Calculated properties

Formula, Theory, Remark, Result
Mo in place of one Rh atom 5.2 Å below the Rh(110) surface, BEEF-vdW on rescaled rev-vdW-DF2 geometries, the same calculation in rev-vdW-DF2 missed its lab check on pure metals, formation energy of substitutional Mo on the Rh site (referenced to the elemental solids) -0.97 eV
freestanding monolayer 2H-MoTe2 with CH at the Te site, r2SCAN+rVV10, "a carrier spreads over the cell; a lower bound, as the guest's own compounds aren't counted; not checked against measurements", "formation energy of the neutral defect under Mo-rich conditions, with C from graphite and H from H2 gas 1.56 eV; formation energy of the neutral defect under Te-rich conditions, with C from graphite and H from H2 gas 1.89 eV"